Simulation summary

- SnBi2Se2Te2 (R3m, no. 160), freestanding sheet, 2-layer-thick film: rev-vdW-DF2 average nearest-neighbor distance 2.974 angstrom, geometric thickness (center to center of the outermost atoms) 24.87 angstrom, average layer spacing d_avg 13.77 angstrom
- (110)-oriented ZrPtSi surface (F-43m, no. 216), thickness t = 4.3 Å: PBEsol average nearest-neighbor distance 2.477 angstrom, slab thickness between the outermost nuclei 2.292 angstrom, separation of the closest pair of atoms 2.452 angstrom
- SnCuO2 (P4mm, no. 99), freestanding sheet, 2-layer-thick film: PBE+D3(BJ) average nearest-neighbor distance 2.020 angstrom, geometric thickness (center to center of the outermost atoms) 5.929 angstrom, average layer spacing d_avg 4.380 angstrom
- (110)-oriented Ru2IrAg surface (Pmmm, no. 47), thickness t = 6.7 Å: PBE average nearest-neighbor distance 2.642 angstrom, slab thickness between the outermost nuclei 4.905 angstrom, separation of the closest pair of atoms 2.554 angstrom